{"compound": "tetragonal TaNi5Be2 (113)", "space_group": "P4/nmm, #129", "system": "spin polarization neglected", "method": "r²SCAN", "surface energy σ [J m-2]": 2.66}
{"compound": "BaPtSb", "space_group": "P-6m2", "method": "r²SCAN", "V/N [Å3/atom]": 29.9}
{"compound": "rhombohedral CaZrSb2", "space_group": "R-3m, #166", "system": "compare: mixture", "method": "RPBE", "RPBE band gap [eV]": 0.00}
{"compound": "cubic NbFe2 (211)", "space_group": "Fd-3m, #227", "method": "r²SCAN", "surface energy σ [J m-2]": 2.74}
{"compound": "monoclinic Ba35GdGe16O4", "space_group": "Pm, #6", "method": "r²SCAN", "highest magnetic moment on any atom [Bohr magnetons]": 7.22, "J_s [T]": 0.00, "E(lowest non-FM order) − E(FM) [meV per magnetic atom]": -2}
{"compound": "BiSe", "space_group": "I4/mmm", "experimental value": "BiSe (P-3m1): density = 7.98 g/cm³", "method": "vdW-DF3-opt2", "mass density [g/cm3]": 7.94, "energy relative to competing phases [meV/atom]": 101, "N(E_F) [per eV per atom]": 0.23}
{"compound": "orthorhombic MgTi2N3 (001)", "space_group": "Immm, #71", "system": "slab: large", "method": "r²SCAN", "ΔE_H* (r2SCAN) [eV]": 0.35}
{"compound": "monoclinic Ni3CoTe8", "space_group": "P2/m, #10", "method": "r²SCAN", "mass density [g/cm3]": 7.52, "energy relative to competing phases [meV/atom]": 65, "atomization energy per atom [eV atom⁻¹]": 3.22, "N(E_F) [per eV per atom]": 0.38}
{"compound": "cubic Mg3FeO4", "space_group": "Pm-3m, #221", "method": "r2SCAN+U", "V/N [Å3/atom]": 9.6}
{"compound": "CuMn14S14At", "space_group": "I-4", "method": "r2SCAN+U", "K_0 [GPa]": 58}
{"compound": "trigonal W7Sb8S14", "space_group": "P3, #143", "method": "r2SCAN+D4", "magnetization M [μ_B/atom]": 0.00}
{"compound": "orthorhombic NbMoTe4", "space_group": "Pmn21, #31", "method": "HSE", "theoretical E_gap [eV]": 0.00}
{"compound": "triclinic LaYB2O6", "space_group": "P-1, #2", "method": "HSE", "theoretical E_gap [eV]": 6.79}
{"compound": "KTlYInSe4", "space_group": "P2/m", "method": "r²SCAN", "E_form [eV atom⁻¹]": -1.31}
{"compound": "monoclinic Cd2Be3Se5", "space_group": "C2, #5", "method": "HSE", "theoretical min. direct gap [eV]": 3.15, "theoretical band gap in the presence of spin-orbit coupling [eV]": 3.02}
{"compound": "YScMg7Sn", "space_group": "P4/mmm", "method": "r²SCAN", "K_0 [GPa]": 43}
{"compound": "triclinic Mn8Sb16O33", "space_group": "P1, #1", "method": "a learned potential, harmonic, on a structure that the potential relaxed and DFT didn't", "MLIP-predicted lowest ω_opt(Γ) (< 0 if imaginary) [cm^-1]": 35, "ML-potential frequency of the top Gamma-point phonon excluding the LO shift [cm^-1]": 798, "lowest phonon frequency at cell-doubling wavevectors from a machine-learning potential (negative if imaginary) [cm^-1]": 19, "largest imaginary phonon frequency from a machine-learning potential (given as negative, 0 if none) [cm^-1]": 0, "maximum phonon frequency (machine-learning potential) [cm^-1]": 801, "average phonon frequency from a machine-learning interatomic potential [cm^-1]": 317}
{"compound": "CsTiNb2W8Si22N44", "space_group": "Pm", "system": "(010) surface", "method": "r²SCAN", "surface energy σ [J m-2]": 0.07}
{"compound": "tetragonal Pt5CuGe3", "space_group": "I-4m2, #119", "method": "r²SCAN", "mass density [g/cm3]": 14.13, "energy relative to competing phases [meV/atom]": 69, "atomization energy per atom [eV atom⁻¹]": 5.20, "N(E_F) [per eV per atom]": 0.31}
{"compound": "orthorhombic KLi2P", "space_group": "Pmmn, #59", "method": "r²SCAN", "E_form [eV atom⁻¹]": -0.66}
{"compound": "Ni2GaSi", "space_group": "P-6m2", "system": "(0001) surface, slab: large", "method": "RPBE", "hydrogen adsorption energy calculated with the RPBE functional [eV]": -0.39, "chlorine adsorption energy calculated with the RPBE functional [eV]": -0.93, "difference in energy of adsorption (H minus Cl) at the GGA-RPBE level [eV]": 0.54}
{"compound": "tetragonal Tl2ZnSiS4", "space_group": "I-4, #82", "method": "r2SCAN+rVV10", "K_0 [GPa]": 42}
{"compound": "monoclinic La6RhIr2", "space_group": "C2/c, #15", "method": "r²SCAN", "theoretical E_gap [eV]": 0.00}
{"compound": "Co2ZnGe", "space_group": "Fm-3m", "method": "r²SCAN", "V/N [Å3/atom]": 11.5}
{"compound": "rhombohedral LaAg3Sb2S6 (0001)", "space_group": "R3, #146", "method": "r2SCAN+rVV10", "surface energy σ [J m-2]": 0.40}
{"compound": "MnV2O7", "space_group": "C2/c", "method": "r2SCAN+U", "magnetization M [μ_B/atom]": 0.00}
{"compound": "monoclinic La2Ti2O7", "system": "ion: Cu, by: interstitial, directions: 1", "method": "a learned potential (on structures that it relaxed and DFT didn't)", "E_m (Cu_i, lowest-barrier path, MLIP) [eV]": 0.39}
{"compound": "monoclinic CuV2O6 (100)", "space_group": "P21/c, #14", "method": "r²SCAN", "remark": "may be polar", "surface energy σ [J m-2]": 1.03}
{"compound": "monoclinic Ca4Al2Si2O11 (110)", "space_group": "C2, #5", "method": "r²SCAN", "surface energy σ [J m-2]": 1.40}
{"compound": "tetragonal Pt4Cu5", "space_group": "I4/mmm, #139", "method": "r²SCAN", "E_form [eV atom⁻¹]": -0.14}
{"compound": "trigonal LuMg2AuO4", "space_group": "P-3m1, #164", "method": "the study of doping limits (r2SCAN, against HSE06's band edges)", "E_pin(p-type) − E_VBM [eV]": -0.30, "E_C − E_F at the n-type doping limit [eV]": 2.07}
{"compound": "orthorhombic Sc2Mn3Al9", "space_group": "Cmcm, #63", "method": "r²SCAN", "mass density [g/cm3]": 3.68, "energy relative to competing phases [meV/atom]": 71, "atomization energy per atom [eV atom⁻¹]": 3.92, "N(E_F) [per eV per atom]": 0.36}